Calculated properties

According to optB88-vdW//rev-vdW-DF2, the reaction Sc(Me-amd)3(g) + 3 AlH3(N(CH3)3)(g) → Al3Sc(s) + 3 N(CH3)3(g) + 3 CH3CHNCH3(g) + 3 HCN(g) + 6 H2(g) (Me-amd: N,N'-dimethylacetamidinate) (remark: this method missed its lab check, putting depositions too far uphill) has a reaction free energy at 300 °C with each gas at 1 bar of -0.76 eV.